When a sheet of SbPO4 (P21/m) (2 layers) is calculated with r2SCAN+D3(BJ) (remark: doubtful), the mean electron effective mass is 3.88 electron masses.